Within r²SCAN ΔSCF, a Zn atom (neighbours O at 2.03, 2.06, 2.09, 2.10 and 2.18 Å; nearest metal Zn at 2.82 Å) in melt-quenched amorphous InGaZnO$_{4}$ (quench rate 3 K/ps) (melt-quench model no. 8, without defects) (remark: not checked against measurements; a learned potential made the glass) is found to have a core-level Zn 2p binding-energy shift (relative to its element's mean in the defect-free film) of -0.25 eV.